Computed values

With HSE, we obtain for Cs5AuO2S [No. 123] a lowest optical phonon at the zone centre (negative if imaginary) of 21.78 cm⁻¹.
With GGA-PBEsol, we obtain for ZnCrF6 [No. 148] (-1.2% uniaxial strain along [0001]) a lowest optical phonon at the zone centre (negative if imaginary) of 110.2 cm⁻¹.
With GGA-PBEsol, we obtain for Sn3InN [No. 221] a lowest optical phonon at the zone centre (negative if imaginary) of -169.7 cm⁻¹.
With r²SCAN, we obtain for Ba2CoAl [R3m] a lowest optical phonon at the zone centre (negative if imaginary) of 36.08 cm⁻¹.
Calculations on 1T-PdSe2 with MACE-MPA-0 (machine-learned potential) yield a lowest optical phonon at the zone centre (negative if imaginary) of 100.3 cm⁻¹.
With r²SCAN, we obtain for Ba3HfTiSnO9 [No. 156] a lowest optical phonon at the zone centre (negative if imaginary) of 94.77 cm⁻¹, a mean electronic relative permittivity of 4.688, a long-wavelength refractive index (mean over directions) of 2.165 and a birefringence (extraordinary less ordinary index) of -0.010.
With HISS, we obtain for CrB-type ZrSi (+2.4% uniaxial strain along [010]) a lowest optical phonon at the zone centre (negative if imaginary) of 164.7 cm⁻¹.
Calculations on ordered Mo0.5W0.5O3 [No. 85] with r²SCAN yield a lowest optical phonon at the zone centre (negative if imaginary) of -185.3 cm⁻¹.
With PET-OMat-S (machine-learned potential), we obtain for AlB2PAs2 [No. 44] a lowest optical phonon at the zone centre (negative if imaginary) of 163.8 cm⁻¹.
Calculations on MnRh2Al3 [No. 123] (+1% biaxial strain in the (110) plane) with HSE yield a lowest optical phonon at the zone centre (negative if imaginary) of 104.3 cm⁻¹.
With r²SCAN, we obtain for VPbO2 [No. 166] a lowest optical phonon at the zone centre (negative if imaginary) of 27.05 cm⁻¹.
With rVV10, we obtain for CoC2N2S2 [No. 12] (at 2 GPa) (remark: doubtful) a lowest optical phonon at the zone centre (negative if imaginary) of 87.16 cm⁻¹.
Calculations on In3P2Sb [P-4m2] with PET-MAD-S 1.6+D3(BJ) (machine-learned potential) yield a lowest optical phonon at the zone centre (negative if imaginary) of 32.23 cm⁻¹.
With optPBE-vdW, we obtain for K4AgCl5 [No. 166] a lowest optical phonon at the zone centre (negative if imaginary) of 41.23 cm⁻¹.
Calculations on Li2ZrO3 [No. 15] with GGA-PBEsol yield a lowest optical phonon at the zone centre (negative if imaginary) of 98.54 cm⁻¹, a mean lattice thermal conductivity at 300 K of 10.14 W/(m K) and a mean lattice thermal conductivity at 300 K with a single isotope of each element of 10.31 W/(m K).
With GGA-PBEsol, we obtain for HfNb2O4 [No. 141] a lowest optical phonon at the zone centre (negative if imaginary) of -203.5 cm⁻¹.
Calculations on CaRhNiGe2 [No. 119] with r²SCAN yield a lowest optical phonon at the zone centre (negative if imaginary) of 125.7 cm⁻¹.
With r²SCAN, we obtain for Lu2Ti2O7 [No. 12] (+3% uniaxial strain along [001]) a lowest optical phonon at the zone centre (negative if imaginary) of 100.8 cm⁻¹.
With GGA-PBEsol, we obtain for ordered TiPtGe0.5Si0.5 [No. 160] (-1% biaxial strain in the (0001) plane) a lowest optical phonon at the zone centre (negative if imaginary) of 60.62 cm⁻¹.
Calculations on BaHBrCl [No. 6] (at 4 GPa) with HISS+SOC yield a lowest optical phonon at the zone centre (negative if imaginary) of 53.16 cm⁻¹.
Calculations on TiV2MoS6 [No. 146] with r²SCAN yield a lowest optical phonon at the zone centre (negative if imaginary) of 52.46 cm⁻¹.
With r²SCAN, we obtain for Mg2HfGeSe6 [R3] a lowest optical phonon at the zone centre (negative if imaginary) of 56.08 cm⁻¹.
Calculations on ordered W0.5Mo0.5Rh [No. 123] with SOGGA yield a lowest optical phonon at the zone centre (negative if imaginary) of 130.7 cm⁻¹.
Calculations on C [Fd-3m] (+1.12% shear strain between [001] and [110]) with PET-OMAD-S (machine-learned potential) yield a lowest optical phonon at the zone centre (negative if imaginary) of 1257 cm⁻¹.
Calculations on PbFBr [No. 129] with r²SCAN yield a lowest optical phonon at the zone centre (negative if imaginary) of 37.77 cm⁻¹.
With GGA-PBEsol, we obtain for Ba2Rh2Si [No. 166] a lowest optical phonon at the zone centre (negative if imaginary) of 36.42 cm⁻¹.
With SevenNet-0 (machine-learned potential), we obtain for hcp Au [No. 194] a lowest optical phonon at the zone centre (negative if imaginary) of 34.71 cm⁻¹.
Calculations on ordered Ga0.75Al0.25As [No. 160] (on the lattice of Ga3AlP4) with r²SCAN yield a lowest optical phonon at the zone centre (negative if imaginary) of 48.42 cm⁻¹.
With PET-OMat-S (machine-learned potential), we obtain for ordered EuCo2As0.5P1.5 [No. 38] (remark: doubtful: it relaxed to a cell whose proportions differ from the given one's by over 8%) a lowest optical phonon at the zone centre (negative if imaginary) of 90.58 cm⁻¹.
With r²SCAN, we obtain for Ni2Bi [No. 227] a lowest optical phonon at the zone centre (negative if imaginary) of 29.99 cm⁻¹.
With SevenNet-0 (machine-learned potential), we obtain for Ag2Se [No. 164] a lowest optical phonon at the zone centre (negative if imaginary) of 45.05 cm⁻¹.
Calculations on LaMn2Ga2 [No. 139] with GGA-PBEsol (remark: not the ground state) yield a lowest optical phonon at the zone centre (negative if imaginary) of 112.5 cm⁻¹.